Computed values

Ba2SnTiO6 in P4/mmm, started as P4/mmm
functional: hybrid DFT (HSE06)
calculated direct band gap: 3.373 eV

Co5Pd in Cm, spin polarization neglected
functional: DFT-PBEsol
cell volume per atom: 10.8 Å^3/atom

WSSe in P-6m2, P-6m2 order with 5% unlike pairs
functional: DFT-PBEsol
remark: doubtful: it includes the strain energy of another functional's geometry
total energy with respect to the P-6m2 configuration with 30% unlike-atom pairs: -1.154 meV atom⁻¹

NiZrO3 in R-3
functional: SevenNet-0 (machine-learned potential)
lowest Γ-point phonon frequency excluding acoustic modes (imaginary reported as negative): 144.9 cm-1

Ba2FeVO6 in P4/mmm
functional: DFT-PBE
N(E) within ~0.2 eV of EF: 0.251 states/eV per atom
spin polarization near EF: -40.43 %
maximum atom-resolved spin moment: 3.266 μB

ordered NaBiS1.5Se0.5 in Imm2, -2.4% uniaxial strain parallel to [010]
functional: DFT-PBE
cell volume per atom: 24.4 Å^3/atom

Fe2Pt3Ni3 in P4mm, (001) plane strained biaxially by +1.5%
functional: DFT-PBEsol
net spin moment: 1.15 μ_B/atom

ordered GaP0.6As0.4 in R3m, -1% uniaxial strain parallel to [0001]
functional: DFT-PBEsol
strain averaged over the two transverse directions: 0.193 %

layered hexagonal aluminium nitride, initially P63/mmc
functional: PBE+D3(BJ)
remark: doubtful: it includes the strain energy of another functional's geometry
formation energy: -1.38 eV atom⁻¹
measured: AlN (hexagonal, P63mc): formation enthalpy = -1.648 eV/atom (298 K)

NbInBi in Cc
functional: DFT (LDA)
remark: doubtful: it includes the strain energy of another functional's geometry
formation energy: 0.03 eV atom⁻¹

Rb3CuO2 in P2_1/c, sheared by +6.75% between the [100] and [010] axes
functional: DFT-PBEsol
E(ε) − E(0): 3.616 meV atom⁻¹
shear component of the stress tensor: 0.731 GPa

Hf2Zr2C3As in R-3m
functional: DFT (LDA)
N(E) within ~0.2 eV of EF: 0.203 states/eV per atom

ordered Sc0.5In0.25Al0.25N in P2/m
functional: DFT (LDA)
electron effective mass m*: 0.48 m0

ordered ZnSe0.5S0.5 in P3m1, +2% uniaxial strain parallel to [11-20]
functional: Stillinger-Weber (force field)
cell volume per atom: 21.5 Å^3/atom

Ba2MnVO6 in P4/mmm
functional: DFT-PBEsol
lowest Γ-point phonon frequency excluding acoustic modes (imaginary reported as negative): -177.6 cm-1

Au9Ag2CuIn3 in P3m1, at 2 GPa
functional: DFT-PBE
cell volume per atom: 20.3 Å^3/atom

Zr2GeSiO8 in C2/m
functional: DFT (r2SCAN)
⟨d⟩ from the Zr site to its 6 NNs: 2.080 angstrom

MgCuO2 in P-6m2, (0001) plane strained biaxially by +2%
functional: DFT (r2SCAN)
cell volume per atom: 11.1 Å^3/atom

PbCd4Se5 in Imm2, (010) biaxial strain, ε∥ = +1.5%, ε⊥ = 0
functional: WC
electron effective mass m*: 0.69 m0

In3P2Sb in P3m1
functional: MACE-MPA-0 (machine-learned potential)
lowest Γ-point phonon frequency excluding acoustic modes (imaginary reported as negative): 37.76 cm-1

Sb4Se3SI4 in Pm, -1% uniaxial strain parallel to [100]
functional: DFT (LDA)
remark: doubtful: it includes the strain energy of another functional's geometry
E(ε) − E(0): -0.359 meV atom⁻¹

CoSb2 in Pnnm
functional: PET-OMat-S (machine-learned potential)
formation energy: -0.15 eV atom⁻¹
measured: CoSb2 (P21/c): formation enthalpy = -13 kcal/mol, or -0.188 eV/atom (single crystal, 298 K)

wurtzite aluminum monophosphide
functional: PBE+D3
electron effective mass m*: 0.33 m0

Sc2GeSiO7 in Cm, (001) plane strained biaxially by +1.6%
functional: rigid-ion Morse (force field)
cell volume per atom: 12.3 Å^3/atom